AlZnTa (No. 129), on the lattice of TaAuAl
functional: hybrid DFT (HSE06)
N(E) within ~0.2 eV of EF: 0.365 states/eV per atom

InGeSbI6 (P312)
functional: DFT (PBEsol)
B0: 16 GPa

CdK2SiO4 (No. 82)
functional: DFT (PBEsol)
static k value: 15.1

PbBaF4 (No. 123)
functional: SevenNet-l3i5 (machine-learned potential)
B0: 62 GPa